DFT results

We ran LAK on titanium on hafnium's site in a stack of monoclinic HfO2(010) sandwiched between TiN(001) electrodes with 3.7 more oxygen atoms per nm² (3.2 Å from the electrode's outer plane at interface 1, in the monoclinic HfO2, at a site bonded to 6 O, 9.4×10¹³ per cm²) (remark: one site in one model; not checked against measurements) and found that its formation energy at the electrode's Fermi level (against hcp Ti and hcp Hf) is 1.16 eV.

We ran GGA-PBEsol on an O vacancy in an m-HfO2(001) stack contacted on both sides by Ti3AlC(001) electrodes (2.0 Å from the electrode's outer plane at interface 2, at a site bonded to 1 Al + 2 Hf, 7.5×10¹³ per cm²) (remark: one site in one model; not checked against measurements) and found that its defect formation energy at the electrode Fermi level, referenced to O2 molecules is 5.60 eV, its O scavenging energy with the electrode interior taking up this site's O interstitially (negative = energy gain) is 1.43 eV, its scavenging energy for moving this site's O into an existing C vacancy in the electrode (negative = favourable) is -0.07 eV and its energy change on moving this site's O atom to the closer interface (negative if energetically favorable) is 0.24 eV.

When O_N in the TiN(001)/m-ZrO2(010)/TiN(001) stack (4.2 Å inside the electrode from interface 1, at a site bonded to 6 Ti, 9.2×10¹³ per cm²) is calculated with r²SCAN (remark: one site in one model; not checked against measurements), the E_f(EF,electrode) relative to molecular O2 and molecular N2 is -1.81 eV.

We ran LAK on substitutional La on the Hf site in the TiN(111)/orthorhombic Hf0.5Zr0.5O2/TiN(111) stack with 5.6 extra O atoms per nm² (2.8 Å from the electrode's outer plane at interface 1, at a site bonded to 7 O, 6.3×10¹³ per cm²) (remark: one site in one model; not checked against measurements) and found that its defect formation energy at the Fermi energy of the electrode relative to double-hcp lanthanum and hcp hafnium is -0.42 eV.